Simulation summary

BN (boron nitride), recoiling N atom, hexagonal BN structure, bonded to 3 B, 192-atom cell at 0 K, at r2SCAN+rVV10's lattice, kicked about 3° off [10-10], 57° from pointing at a bonded neighbour, on a line that passes 0.1 Å from the B atom 2.9 Å ahead, one trajectory after a recoil of 32.6 eV by RPBE on r2SCAN geometries (remark: not checked against measurements) => maximum potential energy along the trajectory relative to the perfect crystal 24.44 eV
Ge4Se3S [P-1], interstitial Pd, an ordered alloy by r2SCAN+rVV10 with HSE06 band edges (remark: a lower state may be missing; such peaks were too low in GaN) => luminescence peak if a centre of charge +2 captures an electron radiatively 1.05 eV